{"formula": "a-HfO2 (6.7 OH/nm²)", "case": "reaction O-H* + HfCl4 → O-HfCl3* + HCl at a full inhibitor layer of p-toluidine (bound by toluidine + OH* → C7H8N* + H2O; 4.2 per nm²), 1.19 nm² surface unit cell", "xc": "r2SCAN+rVV10", "remark": "an unconfirmed saddle; one patch of a glass that a learned potential made; other bonds change too", "Bader net atomic charge of the reacting H at the saddle point [e]": 0.45, "Bader net atomic charge of the reacting Hf at the saddle point [e]": 2.53, "Bader net atomic charge of the reacting Cl at the saddle point [e]": -0.51}
{"formula": "pristine (100) surface of TiN", "case": "reaction [C8H17O3P]H* + MoO2Cl2 → [C8H17O3P]MoOCl2(OH)* at a full inhibitor layer of octylphosphonic acid (bound by OctPO3H2 → PC8H18O3* + ½ H2; 5.0 per nm²), 1.78 nm² surface unit cell", "xc": "r2SCAN+rVV10", "Bader net atomic charge of the reacting H at the saddle point [e]": 0.64, "Bader net atomic charge of the reacting Mo at the saddle point [e]": 2.29}